Calculated properties

With r2SCAN, we obtain for L11 PtCu an electronic DOS in a window of about ±0.2 eV centered on the Fermi energy of 0.388 states/eV per atom and a mean magnitude of the group velocity on the Fermi surface of 8.032 10⁵ m/s.